Simulation summary

4H-SiC (P63mc) with Se on 2.78% of the C sites (1.3×10²¹ cm⁻³), periodic array of neutral dopants, site beside 4 Si (hexagonal), at the undoped r2SCAN lattice, site symmetry m, no spin-orbit coupling by HSE06 on r2SCAN geometries (remark: not checked against measurements; another form is close in energy, and other methods may prefer it) => calculated gap between the doped cell's filled and empty bands (at the sampled k-points) 0.723 eV
O-substituted 3C-SiC (F-43m, 1.56% of the Si sublattice, dopant concentration 7.6×10²⁰ cm⁻³), periodic neutral dopants on C_2v sites, pristine r2SCAN cell, no SOC by r²SCAN (remark: not checked against measurements; other states lie between the host-like edges) => calculated gap between the doped cell's filled and empty bands (at the sampled k-points) 0.742 eV
SiGe (F-43m) with a substitutional sulfur concentration of 1.5×10²¹ cm⁻³ (6.25% of the silicon sublattice), ordered alloy, neutral dopants in a periodic supercell, undoped r2SCAN lattice parameters, -43m site symmetry, without SOC by HSE06 on r2SCAN geometries (remark: not checked against measurements; another form is close in energy, and other methods may prefer it; its carriers are neither clearly free nor bound) => calculated gap between the doped cell's filled and empty bands (at the sampled k-points) 0.078 eV